Computed values

Within PBEsol, CdSnSTe [Cm] (at 3 GPa) is found to have a volume of 23.9 Å³/atom.